Simulation summary

Task: estimate the r²SCAN result for AlMnVB₂ (space group Amm2).
Answer: mean spins with what they induce (Mn) 2.71 μB